r2SCAN (VASP) gives interstitial Cu at the intrinsic stacking fault on (111) in SiC in F-43m (charge +1, relative to its lowest site in the bulk on the polar fault's lower-energy side) (remark: not checked against measurements; uncertain by about 0.01 eV from the potential step across the fault) a site energy E$_{site}$ for a position adjacent to 3 C and offset 0.9 Å from the middle of the fault toward the anion-polar face of 0.505 eV, a site energy E$_{site}$ for a position adjacent to 3 C and offset 1.6 Å from the middle of the fault toward the cation-polar face of 0.384 eV, a site energy E$_{site}$ for a position adjacent to 4 C and offset 3.5 Å from the middle of the fault toward the anion-polar face of 0.240 eV, an E$_{site}$ (3.5 Å from the fault midplane toward the cation face, neighbors: 4 Si + 6 C) of 1.667 eV, a site energy at 4.1 Å from the fault center toward the anion face, next to 4 Si and 6 C of 1.850 eV and a site energy E$_{site}$ for a position adjacent to 4 C and offset 4.1 Å from the middle of the fault toward the cation-polar face of 0.018 eV.
harmonic transition-state theory on rev-vdW-DF2 gives adsorbed H$_2$ reacting with adsorbed Cl to give adsorbed HCl plus adsorbed H on the Al/Rh-terminated (110) surface of RhAl precovered with 6.9 Cl per nm² (1.01 nm² cell) (remark: this method missed its lab check on clean surfaces' barriers) a log10 k$_{fwd}$ (s⁻¹ per site, unit coverages) at 200 °C of 2.9, a log10 k$_{fwd}$ (s⁻¹ per site, unit coverages) at 300 °C of 4.7 and a log10 k$_{fwd}$ (s⁻¹ per site, unit coverages) at 400 °C of 5.9.
optB86b-vdW gives a parallel bilayer of H-WTe2 on HfS2 in AbC AbA stacking (sites lettered from the bottom, anions in capitals, strained to a common lattice) (remark: not checked against measurements; rough, as the gap is nearly or fully closed) a potential step ΔV (upper minus lower vacuum) of 481.9 mV, a rigid-layer shear mode frequency of 15.1 cm^-1 and an interlayer breathing mode frequency in the rigid-layer approximation of 27.3 cm^-1.
r2SCAN predicts that (21$\bar{3}$1) twin in hcp Ru doped with Cr at the boundary (substituting for Ru 3.5 Å from the boundary plane, one solute atom per 0.93 nm²) (remark: this method missed its lab check) has a segregation energy relative to a substitutional site in bulk Ru (negative = favorable segregation) of -0.13 eV.
LAK on r2SCAN geometries predicts that a Zn atom (bonded to 4 O at 1.90 to 2.11 Å) in In-Zn-O in the amorphous phase (In:Zn at. ratio 5:1) (defect-free, quenched sample 6) (remark: such values missed their lab check; a learned potential made the glass) has a ⁶⁷Zn C_Q of 23.0 MHz.
HSE06 on r2SCAN geometries gives a Ga atom (neighbours O at 1.82, 1.84, 1.85 and 1.86 Å; nearest metal Ga at 2.80 Å; 2.42 Å from the defect) at interstitial H (charge +1; as a hydroxyl; nearest metals Ga at 2.4 Å, Zn at 2.6 Å, Ga at 2.7 Å, Zn at 2.9 Å and Ga at 3.1 Å) in Ga-Zn-O in the amorphous phase (Ga:Zn at. ratio 1:1) (remark: such values missed their lab check; a learned potential made the glass) a ⁷¹Ga quadrupole coupling constant (C_Q) of -10.2 MHz and an asymmetry parameter η of the electric field gradient tensor of 0.42.
PBEsol ΔSCF on r2SCAN+rVV10 geometries gives a Si atom (bonded to H and 3 C) of intact adsorbed SiHMe3 on hydroxylated monoclinic ZrO$_2$($\bar{1}$11) surface (4.5 bridging OH/nm²) (coverage 0.75 per nm²) (remark: its lab check passed, but had no case like this) a BE(Si 2p3/2) relative to E$_{vac}$ of the surface prior to adsorption (single-line experimental calibration) of 105.41 eV.
r2SCAN+rVV10 on rescaled rev-vdW-DF2 geometries predicts that outward N diffusion at the Si-terminated (112) surface of tetragonal WSi$_2$ (1.2 N atoms/nm², from its most stable site 2.15 to 4.3 Å deep to that up to 2.15 Å deep) (remark: not checked against measurements; not the effective barrier, as the route passes a lower minimum that would trap the atom) has an energy of the saddle point relative to the starting site, without zero-point energy of 0.43 eV.
r2SCAN+rVV10 gives CoCp2 adsorbed on fluorinated rutile SnO2(110), with 4.7 terminal F and 4.7 bridging F per nm² (coverage 0.78 per nm², intact) (remark: a self-trapped state could be lower; the gap nearly closes, so it's sensitive to the cell and method) a minimum nonbonded H(ads)···Sn(surf) distance of 3.30 Å, a largest change in cobalt-carbon bond length on adsorption of -0.102 Å and a largest change in C-C bond length on adsorption of 0.019 Å.
r2SCAN predicts that Re dissolved in RuAl (ruthenium monoaluminide) in Pm$\bar{3}$m, #221 (rich limits set by the pure elements or spontaneous vacancies, ignoring other compounds) (remark: this method missed its lab check; this route is in doubt) has a Ru-rich equilibrium activation enthalpy of diffusion via V_Ru, with its most stable site as the zero of energy of 5.62 eV, an equilibrium E$_a$ for Al-vacancy-assisted diffusion from the ground-state site, Ru-rich of 7.14 eV, an equilibrium E$_a$ for Ru-vacancy-assisted diffusion from the ground-state site, Al-rich of 2.42 eV and an Al-rich equilibrium activation enthalpy of diffusion via V_Al, with its most stable site as the zero of energy of 9.63 eV.
r2SCAN predicts that an O atom (bonded to 1 In and 3 Zn; 2.97 Å from the defect) at two interstitial H from a split H2 (charge 0; as one H on metal and a hydroxyl; the metals nearest to either H are Zn at 1.7 Å, Zn at 1.7 Å, Zn at 2.3 Å, Zn at 2.4 Å and Zn at 2.6 Å) in amorphous In-Zn oxide (In:Zn = 1:5) (remark: not checked against measurements; a learned potential made the glass; with the core hole its sign may differ) has an O 1s BE shift (initial state only) vs. mean O BE of the defect-free film of -0.46 eV and an initial-state O 1s core-level shift (CLS) from the same atom's binding energy in the pristine structure of 0.18 eV.
r2SCAN+rVV10 gives initially bare bixbyite Y2O3(111), after adsorbing 4.6 HBr per nm² (1.94 nm² cell) (remark: a rebuilt layer, which a real surface needn't reach; from a provisional projection) a ⟨ICOHP⟩ of intact O–Y back bonds, before modification, surface O sites taking up 1 added H of -4.42 eV and a final-state average ICOHP of the unbroken back bonds to Y of surface O atoms having 1 added H neighbors of -2.83 eV.
HSE06-D3(BJ)//r2SCAN+rVV10 predicts that the reaction O-H* + ZnEt2 → O-ZnEt* + C2H6 (first ligand exchange) on Ge(100)-(2×1) with one OH and one H per dimer, all OH on the same side of the dimer row (1.28 nm² cell) (remark: r2SCAN+rVV10 missed its lab check on barriers) has an energy barrier measured from the adsorbed state of 0.78 eV, a saddle-point energy relative to the separated reactants of -0.05 eV, an energy barrier of the reverse surface reaction, from adsorbed products of 1.54 eV and an overall energy barrier including desorption (largest rise from any state to a later one) of 0.78 eV.
DD-PBE0 on HSE06 geometries predicts that Sr on Al's site in wurtzite AlN in P63mc (charge +2, spin 3/2, about Cs symmetry, nucleus: N with 4 Al at 1.87 to 1.89 Å, 2.78 Å from the atom with the most spin) (remark: the ground state is unsure) has an isotropic ¹⁴N hfcc of 1.32 MHz, a ¹⁴N dipolar HFCC A$_{dip}$ (A∥ = A$_{iso}$ + 2A_dip) of 1.37 MHz, a ¹⁴N quadrupole coupling constant e²qQ/h of 0.27 MHz and a spin density integrated over the atom's Voronoi cell of 0.072 electrons.
HSE06-D3(BJ)//r2SCAN+rVV10 predicts that the etch step *Ga + *SbH2 + HBr(g) → *Ga-Br + SbH3(g) (HBr turning SbH2 into SbH3; once the site has reacted with 2 HBr) on adsorbate-free GaSb(110) (1.58 nm² cell) (remark: its k-points omit Γ, so the gap may be too wide; the saddle covers only a later part of the step) has a computed thin-slab energy gap at the reaction saddle point, taking surface states into account of 1.62 eV.
r2SCAN on HSE06 geometries gives Sc on Hf's site next to Si on Hf's site in monoclinic HfO2 in P21/c (charge 0, spin 1/2, about C1 symmetry, nucleus: Hf with 7 O at 2.02 to 2.33 Å, 3.54 Å from the atom with the most spin) (remark: a lower, rearranged state exists; the isotropic part lacks core polarization) an isotropic hyperfine coupling constant of ¹⁷⁷Hf of -10.9 MHz and a ¹⁷⁷Hf dipolar HFC A$_{dip}$ (A∥ = A$_{iso}$ + 2A_dip) of 0.65 MHz.
RPBE on r2SCAN geometries predicts that Zr on Mo's site in Mo3Al in Pm-3n (remark: not checked against measurements) has a Zr impurity formation energy, referenced to bulk Zr and bulk Mo of 0.25 eV.
PBEsol on r2SCAN geometries gives Mn diffusing by the vacancy mechanism in Mo$_3$Si (trimolybdenum silicide) in Pm$\bar{3}$n, #223 (on Mo's site, paired with a vacancy of Mo) a magnetic moment of Mn at the transition state of 0 μB.
PBE0-D3(BJ)/SMD//B3LYP-D4 predicts that the Sn–N hydrolysis step in wet etching of surface-oxidized tin nitride by pure water (SnF$_3$-NHSn(OH)$_3$ cluster) (3 further explicit waters, in pure water, hydrolysis) (remark: this method missed its lab check; the change with temperature is unreliable; the metal has fewer neighbors than in many solids, so may react far more easily than its film; the metal may hold too few waters; ωB97M-V's barriers on metals are below measured ones; forms with a further bridge, which can be much lower, were left out) has a base-10 logarithm of the per-bond Eyring rate (s⁻¹) in neat water at 80 °C of 0.2 and a base-10 logarithm of the per-bond Eyring rate (s⁻¹) in neat water at 160 °C of 2.6.
r2SCAN gives interstitial hydrogen in amorphous indium gallium zinc oxide (In:Ga:Zn = 2:1:3) (charge +1, as a hydroxyl whose O is bonded to Zn at 1.93 Å, In at 2.10 Å, with the next O 1.88 Å from H) (remark: a learned potential made the glass; this method's wavenumbers just missed their lab check) an O-H stretching vibration wavenumber without anharmonic correction of 3533 cm^-1, an O–H distance of 0.973 Å and a Bader charge of H of 0.62 e.
PBEsol gives the band of the antisymmetric deformation of CH3 bonded to N (2 modes per cell) at the reacting site after the step (O)2Hf(NEtMe)2* + H2O → (O)2Hf(NEtMe)(OH)* + HNEtMe (earlier: Hf(NEtMe)4 binds at O-H and loses NEtMe as HNEtMe, then the grafted group loses NEtMe as HNEtMe to another O-H) on amorphous SiO2 with 4.1 OH per nm² (1.5 nm² cell) (remark: such values missed their lab check in r2SCAN+rVV10; one small patch, and a learned potential made the glass; the product may have lower forms) an intensity-weighted ⟨ν̃_harm⟩ of 1418 cm^-1.
r2SCAN predicts that a Zn$_\text{Mo}$ center in Mo$_2$C (molybdenum hemicarbide) in Pbcn, #60 (remark: not checked against measurements) has a Zn impurity formation energy, referenced to bulk Zn and bulk Mo of 1.54 eV.
LAK on r2SCAN geometries predicts that a Ga atom (bonded to 4 O; to 5 O without the defect; 2.03 Å from the defect) at an O vacancy (charge 0; the missing O was bonded to 1 In, 2 Ga and 1 Zn; nearest metals In at 1.6 Å, Ga at 2.0 Å, Zn at 2.1 Å, Ga at 2.2 Å and Zn at 3.6 Å) in amorphous In-Ga-Zn oxide (In:Ga:Zn = 1:3:2) (remark: such values missed their lab check; a learned potential made the glass) has a ⁷¹Ga quadrupole coupling constant (C_Q) of -14.9 MHz.
ωB97X-D3(BJ) gives the gas-phase addition WOF4 + SiH3N(CH3)2 → W(N(CH3)2)(SiH3O)F4 a Hirshfeld atomic charge on tungsten in reactant 1 of 1.01 e, a d(Si–N) of the reacting bond in the second reactant of 1.72 Å, a Si–N Mayer bond order in the second reactant (reacting bond) of 1.11 and a Si Hirshfeld charge (reactant 2) of 0.34 e.
LDA predicts that a WSSe homobilayer with atomic sequence Se-W-S-S-W-Se from the bottom, on the sliding pathway from AbA BcB to AbA CaC (at -2% biaxial strain, sites lettered from the bottom, anions in capitals) (remark: the same calculation in r2SCAN+rVV10 missed its lab check) has a Frenkel–Kontorova soliton width for a shear wall of 4.10 nm.
RPBE//rev-vdW-DF2 gives SiH$_3$Cl* dissociation into SiH$_2$Cl* and H* on the Si-terminated (112) surface of tetragonal MoSi$_2$ with 16.9 preadsorbed F atoms per nm² (1.24 nm² cell) (remark: the layer has a lower arrangement that the search missed; the surface itself rearranges; the layer rearranges into a higher form than its reference, and a lower one may exist; may include a further rebuilding of the surface; it binds differently on the clean surface) a transition-state destabilisation relative to the clean surface, both energies referenced to the gas (positive = less stable) of 2.19 eV.
r2SCAN+rVV10//rev-vdW-DF2 predicts that the bond-breaking step SiH$_2$CH$_3$* → CH$_3$* + SiH$_2$* on C54-TiSi$_2$(131) (a < b < c) terminated in Si/Ti (remark: the same calculation in rev-vdW-DF2 missed its lab check; the saddle has no imaginary mode on a rigid slab) has an E$_a$ from the adsorbed reactant of 0.53 eV.
HSE06 on r2SCAN geometries predicts that an O atom (bonded to 3 Ga; to 2 Ga without the defect; 3.76 Å from the defect) at an O vacancy (charge +2; the missing O was bonded to 3 Ga; nearest metals Ga at 1.9 Å, Ga at 2.4 Å, Ga at 2.7 Å, Ga at 3.0 Å and Ga at 3.2 Å) in amorphous Ga2O3 (remark: such values missed their lab check; a learned potential made the glass) has a C_Q(¹⁷O) of 6.26 MHz.
r2SCAN gives a Ga atom (bonded to 4 O; 3.09 Å from the defect) at an O vacancy (charge +2; the missing O was bonded to 3 In; nearest metals In at 2.5 Å, In at 2.6 Å, In at 2.9 Å, Ga at 3.1 Å and In at 3.2 Å) in In-Ga-O in the amorphous phase (In:Ga at. ratio 3:1) (remark: not checked against measurements; a learned potential made the glass; includes a lasting rearrangement of the glass; without the cell's charged background, about 0.2 eV higher per unit of positive charge; with the core hole its sign may differ) a Ga 1s BE shift (initial state only) vs. mean Ga BE of the defect-free film of 0.07 eV and an initial-state Ga 1s core-level shift (CLS) from the same atom's binding energy in the pristine structure of 0.15 eV.
r2SCAN with HSE06 band edges predicts that Ag on Zr's site in Pb2ZrTiO6 in R3m (in the growth that favours it most, with chemical potentials relative to the elements of 0 eV for Ag and -9.04 eV for Zr) (remark: not checked against measurements) has a defect formation energy at the valence band maximum (q = -2) of 4.95 eV, a defect formation energy at the valence band maximum (q = -3) of 6.18 eV and a formation energy with the Fermi level at midgap of 0.36 eV.
HSE06 ΔSCF on r2SCAN geometries gives the Ti$_\text{Si}$-Al$_\text{Si}$ complex in β-trisilicon tetranitride in P6$_3$/m, #176 (charge -1, atom: N with 1 Si at 1.69 Å, 1 Al at 1.83 Å and 1 Ti at 1.83 Å, 1.8 Å from the defect) (remark: such values missed their lab check) a N 1s BE shift referenced to the same crystallographic site in the pristine host of -1.66 eV and a ΔE$_B$(N 1s) relative to the perfect-crystal N site average of -1.56 eV.
CCSD(T)//ωB97X-D3(BJ) predicts that the gas-phase dissociative ionization e⁻ + Nb(O)HEt2 → NbHEt2⁺ + O + 2 e⁻ (remark: not checked against measurements; some of this molecule's thresholds have a large triples correction) has a thermodynamic threshold energy at 0 K of 14.25 eV.